1. Na2Li2OsO6 in P-31m: r2SCAN formation energy -1.6 eV per atom
2. C1 Mg1 Mn2 Ru1 in P4/mmm, No. 123: r2SCAN formation energy -0.1 eV per atom
3. Au3 Cl2 Cs6 I1 in C2/m, No. 12: r2SCAN+rVV10 formation energy -1.2 eV per atom
4. KSbCl4 in C2/c: r2SCAN+rVV10 formation energy -1.5 eV per atom
5. C15H14BrNO in P-1: r2SCAN+rVV10 formation energy -0.1 eV per atom
6. La5 S1 Te5 in C2/m, No. 12: r2SCAN+rVV10 formation energy -1.9 eV per atom
7. La2Pt3Al4Si in P-4m2: r2SCAN formation energy -1.1 eV per atom
8. Sc4PS3 in Pm-3m: r2SCAN formation energy -2.0 eV per atom
9. Au1 Cu1 In1 Zr1 in F-43m, No. 216: r2SCAN formation energy -0.4 eV per atom
10. Mn2 N6 Y3 in I4/mmm, No. 139: r2SCAN formation energy -1.2 eV per atom
11. As1 Bi1 Hf2 in R3m, No. 160: r2SCAN formation energy -0.7 eV per atom
12. ordered Rb0.2K0.8Cl in C2/m, No. 12: r2SCAN+rVV10 formation energy -2.3 eV per atom
13. Pt3 Tm5 in P63/mcm, No. 193: r2SCAN formation energy -1.2 eV per atom
14. Y3RuAl3 in C2/m: r2SCAN formation energy -0.5 eV per atom
15. B13 Co1 Lu4 in P4/mnc, No. 128: r2SCAN formation energy -0.6 eV per atom
16. Au3 Bi1 Si1 in Imma, No. 74: r2SCAN formation energy 0.0 eV per atom